Simulation summary

YCaB (Cmcm) by r2SCAN meta-GGA → volume 25 Å³/atom
CH₃CsN₂O (P2₁2₁2₁) by r2SCAN+rVV10 → rms displacement along one axis at 0 K (Cs) 0.050 Å, rms displacement along one axis at 0 K (C) 0.061 Å, rms displacement along one axis at 0 K (O) 0.075 Å, rms displacement along one axis at 0 K (N) 0.077 Å, rms displacement along one axis at 0 K (H) 0.133 Å